DFT results

## hexagonal niobium aluminum carbide (Nb₃AlC₂) (#194), -1% biaxial strain in the (0001) plane
CHGNet 0.3.0 (machine-learned potential) results
atomic volume: 14 A^3/atom

## trigonal Ge₅C (#156)
MS2 results
atomic volume: 19 A^3/atom